tetragonal Cu₂GaBTe₄ [No. 82] by GGA-PBEsol => theoretical band-gap energy 0.7 eV
diamond cubic Si [Fd-3m] by PET-OMAD-S (machine-learned potential) (remark: without LO-TO splitting) => highest-frequency Γ mode without LO–TO splitting 506 cm⁻¹ [experimental value: highest zone-centre phonon 520 cm⁻¹ (Raman scattering)]
Mo3ZnN [Pm-3m] by WC => DOS within ~0.2 eV of EF 0.683 states/eV per atom
trigonal indium gallium phosphide (In₂GaP₃) [No. 156], shear strain of +1.2% between the [1-100] and [11-20] directions by GFN1-xTB (tight binding) => E_strained − E_unstrained 0.344 meV/atom, τ 0.376 GPa